Computed values

When CuGa2AsSe2 (space group I-4m2) is calculated with r²SCAN, the bulk modulus B_0 is 70 GPa.